Computed values

## Pt8Ru(110) surface (I4/mmm), 11.7 Å thick
vdW-DF-cx results
vacuum work function: 5.60 eV

## ordered Zr0.75Ti0.25As (P3m1)
LDA results
N(E) within ~0.2 eV of EF: 0.366 states/eV per atom

## Mg3Y2Co2 (Cmmm), (100) surface, 5.6 Å film
HISS results
vacuum work function: 3.52 eV

## YRh6Si4 (P-6m2), Pt substituting for Rh (4-fold site), 1 in 18
r²SCAN results
substitution energy: -0.11 eV

## RbFr2Sb(0001) surface (P6_3/mmc), 18.0 Å thick
r²SCAN results
surface formation energy: 0.12 J/m²

## Al2In2BAs5 (R3m), hafnium substituting for indium (HfIn) (site 2 of 2), 1 out of 8
r²SCAN results
remark: doubtful
substitution energy: 0.16 eV

## Ti3VGe4Si4 (C2), neutral Si-on-Ge antisite (next to 3 Ge, 2 Si, 2 Ti and 3 V), 36-atom cell
r²SCAN results
N(E) within ~0.4 eV of EF: 0.325 states/eV per atom

## Fe3O4 (I41/amd), In substituting for Fe (6-fold site), 1 in 12
HSE results
N(E) within ~0.4 eV of EF: 0.040 states/eV per atom
spin polarization near EF: -100 %
cell spin magnetic moment: 51 μB
maximum site-projected spin moment: 4.207 μB

## InTi2N(11-20) surface (R3m), 7.6 Å thick
r²SCAN results
⟨dNN⟩: 2.232 Å
slab thickness d between the centres of the outermost atoms: 6.307 Å
closest atom–atom distance: 1.921 Å

## AgNi3Co4 (P2/m), neutral missing nickel atom (VNi) (next to 8 Co and 4 Ni), cell size N_atoms = 32
r2SCAN+rVV10 results
N(E) within ~0.4 eV of EF: 0.901 states/eV per atom
spin polarization near EF: -69.62 %
cell spin magnetic moment: 38.09 μB
maximum site-projected spin moment: 2.069 μB

## Al2Ag2Ba(100) surface (I4/mmm), 6.7 Å thick
GGA-PBEsol results
N(E) within ~0.2 eV of EF: 0.485 states/eV per atom

## ordered Zr0.5Ti0.5Se2 (P2/m), tungsten substituting for zirconium (WZr), 1 out of 4
HSE03 results
N(E) within ~0.4 eV of EF: 0.326 states/eV per atom

## InGaS2 (I4/mcm), neutral Ga vacancy, 32-atom cell
r²SCAN results
N(E) within ~0.4 eV of EF: 0.317 states/eV per atom

## Pd3SbO8 (R-3m), neutral helium interstitial (He(i)), relative to the pure elements, supercell of 24 atoms
r²SCAN results
ΔEf: 0.39 eV

## Sn3TiS2Se6 (Cm), 2D slab, 1 ML
LDA results
N(E) within ~0.2 eV of EF: 0.133 states/eV per atom

## GaZnRu2Sc4(11-20) surface (R-3m), 6.9 Å thick
HSE results
vacuum work function: 3.89 eV

## RuRh2Co2 (P3m1), Au substituting for Co (next to 9 Co and 3 Rh), 25% Au
PBEsol+DMFT results
maximum dynamically screened moment of a d shell in the paramagnetic state: 1.154 μB
instantaneous d-shell moment (maximum over sites): 1.742 μB

## Zn2AuCu5Ba8 (Fmm2)
GGA-PBEsol results
atomic volume: 32.1 Å3/atom

## SnTe2 (P6_3mc), antimony substituting for tellurium (SbTe) (site 1 of 2), 1 out of 16
LDA results
N(E) within ~0.4 eV of EF: 0.523 states/eV per atom

## MgB2S4 (I4/m)
PBEsol+D3(BJ) results
mh* (harmonic average over directions): 0.653 m₀

## BaSr2CrF8 (P-1)
MS1 results
total magnetic moment per atom: 0.33 μ_B/atom

## rutile-type CaCl2(101) surface, 10.4 Å thick
GGA-PBEsol results
valence band maximum below the vacuum level: 7.19 eV

## Sn2HfGeO8 (Cmmm)
MACE-MPA-0 (machine-learned potential) results
G_VRH: 94.18 GPa
E_VRH: 240.6 GPa
Poisson's ratio (Voigt–Reuss–Hill average): 0.278
longitudinal wave speed cL in a polycrystal: 6.524 km s⁻¹
vt (polycrystal): 3.620 km s⁻¹
θD^el: 526.2 K

## Ag3La5(110) surface (P4/mmm), 13.3 Å thick
r²SCAN results
⟨dNN⟩: 3.178 Å
slab thickness d between the centres of the outermost atoms: 10.96 Å
closest atom–atom distance: 3.070 Å